Calculated properties

At the r2SCAN+rVV10 level, a gain peak (mostly the antisymmetric N-H stretch of weakly hydrogen-bonded NH2 bonded to Si) in the infrared difference spectrum (after less before, reacting groups only, field normal to the surface, 20 cm-1 line width) of the step N-H* + HfCl4 → N-HfCl3* + HCl on α-cristobalite SiO2(101) with a surface NH2 density of 4.9 nm⁻² (1.6 nm² cell) (remark: such values missed their lab check in r2SCAN+rVV10; one of several forms of this termination; the product may have lower forms) shows a band position (harmonic approximation) of 3591 cm⁻¹.